Simulation summary

At the RPBE level, the migration of a substitutional Si impurity atom into a neighboring V_Ta in tantalum (Im-3m, #229) (2.86 Å jump with fractional vector 0.5, 0.5, 0.5) (remark: not checked against measurements) shows an energy barrier of 0.40 eV. At the r2SCAN+rVV10 level, MgCp2 adsorbed on dried amorphous SiO2, with strained, exposed Si and 1.4 free OH per nm² (coverage 0.69 per nm², reacted: split into MgC5H5 (on O) and C5H5 (on Si), 5 Mg-C bonds opened) (remark: this method missed its lab check; one small patch, and a learned potential made the glass; the surface is metastable, as it has a lower form; other products may be lower) shows a reactive adsorption energy from the gas (negative if exothermic) of -2.38 eV.